Calculated properties

Al2O2Se (I4/mmm, tetragonal) by DFT-LDA => density of states within about 0.2 eV of the Fermi level 0.133 states/eV per atom
cadmium bismuth chloride (Cd2BiCl) (R3m, rhombohedral), lattice parameters set to Hg2BiCl values by RPBE => density of states within about 0.2 eV of the Fermi level 0.197 states/eV per atom
SrGaAl2Si (P-3m1), -1% uniaxial strain along [1-100] by r2SCAN meta-GGA => density of states within about 0.2 eV of the Fermi level 0.282 states/eV per atom, energy relative to the unstrained cell 0.351 meV/atom, uniaxial stress, positive in tension -0.555 GPa
VReSTe3 (P3m1, trigonal), at 4 gigapascals by rVV10 => density of states within about 0.2 eV of the Fermi level 0.858 states/eV per atom
ε-TiH2 (I4/mmm) by DFT-LDA => density of states within about 0.2 eV of the Fermi level 0.431 states/eV per atom
sodium platinum vanadium oxide (Na2PtVO4) (C2/m, monoclinic) by DFT-LDA (remark: doubtful) => density of states within about 0.2 eV of the Fermi level 0.395 states/eV per atom
copper germanide (CuGe2) (I4/mmm, tetragonal) by AM05 => density of states within about 0.2 eV of the Fermi level 0.403 states/eV per atom, mean Fermi velocity 9.626 10⁵ m/s
BaCaMn2Bi4 intermetallic (P4mm, tetragonal), +2% biaxial strain in (100), no Poisson relaxation by GGA-PBE (remark: not the ground state; doubtful) => density of states within about 0.2 eV of the Fermi level 0.626 states/eV per atom
potassium bismuth niobium oxide (KBiNb2O6) (P4/mmm, tetragonal), at 5 gigapascals by SCAN => density of states within about 0.2 eV of the Fermi level 0.411 states/eV per atom
scandium selenide (ScSe) (Fm-3m, cubic), lattice parameters set to ScS values by GGA-PBE => density of states within about 0.2 eV of the Fermi level 0.508 states/eV per atom, mean Fermi velocity 7.464 10⁵ m/s
Cd2SeTe (R-3m) by GGA-PBE => density of states within about 0.2 eV of the Fermi level 0.324 states/eV per atom, mean Fermi velocity 4.291 10⁵ m/s
molybdenum telluride (Mo3Te) (Fm-3m, cubic) by GGA-PBE => density of states within about 0.2 eV of the Fermi level 1.309 states/eV per atom
BiSbSeTe2 (Imm2) by r2SCAN meta-GGA => density of states within about 0.2 eV of the Fermi level 0.610 states/eV per atom
ordered FeS0.25Te0.75 (P4mm, tetragonal) by PBE+D3(BJ) => density of states within about 0.2 eV of the Fermi level 0.682 states/eV per atom, spin polarisation near the Fermi level -6.76 %, largest spin moment on one atom 1.928 μB, energy relative to the Pmm2 structure -20.88 meV/atom
RuNiAl3 intermetallic (I4mm, tetragonal) by LDA (VWN) => density of states within about 0.2 eV of the Fermi level 0.317 states/eV per atom
copper magnesium cadmium phosphide (Cu3Mg2CdP4) (P-42m, tetragonal) by LDA+SOC => density of states within about 0.2 eV of the Fermi level 0.484 states/eV per atom
ZrWN2 (P4/mmm), at 4.5 GPa by LAK => density of states within about 0.2 eV of the Fermi level 0.472 states/eV per atom, mean Fermi velocity 6.330 10⁵ m/s
titanium tantalum nitride (TiTaN2) (P3m1, trigonal), biaxially strained by +2.4% in the (0001) plane by r2SCAN meta-GGA => density of states within about 0.2 eV of the Fermi level 0.630 states/eV per atom, mean Fermi velocity 3.089 10⁵ m/s, energy relative to the unstrained cell 11.76 meV/atom, mean in-plane stress, positive in tension 6.331 GPa
NaCl-type SnP by vdW-DF2 => density of states within about 0.2 eV of the Fermi level 0.402 states/eV per atom
calcium lanthanum titanium oxide (CaLaTi2O6) (Fm-3m, cubic), at 4.5 gigapascals by PBE+U+SOC => density of states within about 0.2 eV of the Fermi level 0.289 states/eV per atom
fluorite-type CoSi2 (Fm-3m) by PW91 => density of states within about 0.2 eV of the Fermi level 0.355 states/eV per atom, mean Fermi velocity 7.341 10⁵ m/s
Nb2CN (P4/mmm, tetragonal) by AM05 => density of states within about 0.2 eV of the Fermi level 0.442 states/eV per atom, mean Fermi velocity 7.817 10⁵ m/s
ZrTiN2 (R-3m), on the lattice of ZrMoN2 by r2SCAN meta-GGA => density of states within about 0.2 eV of the Fermi level 0.401 states/eV per atom, mean Fermi velocity 6.471 10⁵ m/s
Nb2Mo3 intermetallic (C2/m, monoclinic), -1% uniaxial strain parallel to [100] by GGA-PBEsol => density of states within about 0.2 eV of the Fermi level 0.535 states/eV per atom, energy relative to the unstrained cell 1.062 meV/atom, uniaxial stress, positive in tension -2.301 GPa